Simulation summary

Compound	Space group	System	Method	Remark	Result
Cd2ZnS2Te	Imm2	-	HSE12+SOC	-	calculated energy band gap 1.6 eV
monoclinic Mg3ZnO4	C2/m	-	EV93	-	calculated maximum bandgap in the neighbourhood of the Fermi energy 2.991 eV; calculated energy gap between occupied and unoccupied states 2.991 eV
cubic Cs2FeNiC6N6	Fm-3m	neutral missing Cs atom (V_Cs), 32 atoms/cell	HSE06 hybrid DFT	-	calculated maximum bandgap in the neighbourhood of the Fermi energy 3.877 eV; calculated energy gap between occupied and unoccupied states 0.000 eV; total magnetic moment per cell 5 μB; largest single-site spin moment (m_max) 1.757 μB
orthorhombic Nb24Te7Br	Cmmm	large pair separation	MS-PBEl	-	DOS within ~0.4 eV of E_F 0.550 states/eV per atom
GaAl3AsSb3	P3m1	(11-20) surface, 6.4 Å film	r2SCAN meta-GGA	-	mean nearest-neighbour (NN) spacing 2.570 Å; vertical distance between the film's topmost and bottommost nuclei 4.849 Å; shortest interatomic distance d_min 2.412 Å
A15 niobium-tin	-	Ca replacing Sn (Ca_Sn), 1 out of 8	MS-B86bl	doubtful: it includes the strain energy of another functional's geometry	substitution energy 4.1 eV
Sn3AsTe2	-	(110) film, thickness: approx. 12 Å, indexing: ordered cell, substitution: Ti for outermost Sn	DFT (PBEsol)	-	total magnetic moment per atom 0.2 μB/atom
rhombohedral CsMgH3	R-3m	Na replacing Mg (Na_Mg) (site 1 of 2), 8.33% Na-doped	DD-r2SCANH	doubtful	total magnetic moment per cell 1 μB